DFT results

the aqueous cleavage of the Si-O bond of SiF3-OSi(OH)3 (a cluster model of SiO2) by water (helped by H3PO4), 3 further explicit waters, etchant at 1 mol/L, associative path by PBE0-D3(BJ)/SMD//B3LYP-D4 (remark: this method missed its lab check; no saddle was found, so a constrained structure stands in for it) => G(TS1) − G(separated reactants) for Si–O formation at 25 °C 17.2 kJ/mol
aqueous cleavage of the Si-O bond of Si(CH3)3-OSiH3 (a cluster model of a low-k organosilicate) by H2O2 (keeping its O-O bond), plus 3 explicit H2O, etchant conc. 1 M, proceeding associatively by LC-ωPBE-D3(BJ)/SMD//B3LYP-D4 (remark: this method missed its lab check; in ωB97M-V/SMD it lies below a neighboring minimum, so is no barrier from that side) => G_rel of the 1st TS (Si–O formation with 2-fold H transfer, 25 °C, separated reactants as reference) 139.1 kJ/mol, ΔG_TS2 (Si-O breaking + 2 H transfers, T = 25 °C, relative to the free reactants) 136.8 kJ/mol
the aqueous oxidation of the Ge-Si bond of GeHF2-SiH3 (a cluster model of SiGe) by H2O2, 3 further explicit waters, etchant at 1 mol/L, multistep oxidation by PBE0-D3(BJ)/SMD//B3LYP-D4 (remark: this method missed its lab check; in ωB97M-V/SMD it lies below a neighboring minimum, so is no barrier from that side) => Gibbs free energy difference ΔG at 25 °C of transition state 1 (Si-O formation accompanied by H transfer) with respect to the sum of the isolated reactants 40.7 kJ/mol, Gibbs energy of the Ge–Si cleavage/H-transfer transition state TS2 at 25 °C relative to the reactants at infinite separation 42.8 kJ/mol
oxidative reaction between the HO₂⁻ ion and the Ge–H bond of Ge(SiH₃)₂(OH)–H (model cluster for SiGe) in aqueous medium, extra explicit H2O: 3, etchant: 1 mol/L, reaction type: multistep oxidation by PBE0-D3(BJ)/SMD//B3LYP-D4 (remark: this method missed its lab check; no saddle was found, so a constrained structure stands in for it) => G(TS1) − G(separated reactants) for Ge–O formation at 25 °C 29.9 kJ/mol
aqueous-phase hydrolysis of the Si-Ge linkage by water in the SiH₂(GeH₃)-GeH₃ cluster representing SiGe, model with 3 extra explicit waters, reacting associatively in pure water by PBE0-D3(BJ)/SMD//B3LYP-D4 (remark: this method missed its lab check; in ωB97M-V/SMD it lies below a neighboring minimum, so is no barrier from that side) => G_rel of the 1st TS (Si–O formation with 2-fold H transfer, 25 °C, separated reactants as reference) 103.0 kJ/mol
the aqueous cleavage of the Si-Br bond of SiH2(SiH3)-Br (a cluster model of silicon after a halogen's etch) by HF2⁻, 3 further explicit waters, etchant at 1 mol/L, associative path by DLPNO-CCSD(T)/CBS//B3LYP-D4 plus ωB97M-V/SMD solvation (remark: this method missed its lab check; no saddle was found, so a constrained structure stands in for it; in ωB97M-V/SMD it lies below a neighboring minimum, so is no barrier from that side) => G(TS1) − G(separated reactants) for Si–F formation at 25 °C 27.0 kJ/mol
aqueous Ge-Si oxidation by CH3CO3H (SiGe cluster model: Ge(GeH₃)₂(OH)-SiH₃), extra explicit H2O: 3, etchant: 1 mol/L, reaction type: multistep oxidation by ωB97M-V/SMD//B3LYP-D4 (remark: this method missed its lab check; the vibrations don't confirm a saddle) => G(TS1) − G(separated reactants) for Si–O formation at 25 °C 72.3 kJ/mol
the aqueous cleavage of the Ge-S bond of Ge(OH)3-SGeH3 (a cluster model of sulfur-passivated germanium) by HF with H3O⁺, 3 further explicit waters, etchant at 1 mol/L, its parts already together, associative path by r2SCAN-D4/SMD//B3LYP-D4 (remark: this method missed its lab check; in ωB97M-V/SMD it lies below a neighboring minimum, so is no barrier from that side) => Gibbs free energy difference ΔG at 25 °C of transition state 1 (Ge-F formation accompanied by H transfer) with respect to the sum of the isolated reactants 36.0 kJ/mol, G(TS3, Ge-S breaking) − ΣG(isolated reactants) at 25 °C 51.7 kJ/mol